Simulation summary

According to PBEsol on HSE06 geometries, Be_Al in sapphire (Al₂O₃) (charge +2, spin 3/2, about C3 symmetry, nucleus: Al with 6 O at 1.83 to 2.00 Å, 2.0 Å from the atom with the most spin) (remark: the isotropic part lacks core polarization) has an a_iso(²⁷Al) of -10.9 MHz and a ²⁷Al anisotropic hyperfine constant b (A∥ = a + 2b) of 0.01 MHz.

According to HSE06, V_N-Sc_Al in wurtzite AlN (charge -2, spin 1/2, about C1 symmetry, nucleus: Al with 4 N at 1.86 to 1.90 Å, 5.27 Å from the atom with the most spin) (remark: the isotropic part lacks core polarization) has an a_iso(²⁷Al) of 28.2 MHz and a ²⁷Al anisotropic hyperfine constant b (A∥ = a + 2b) of 1.87 MHz.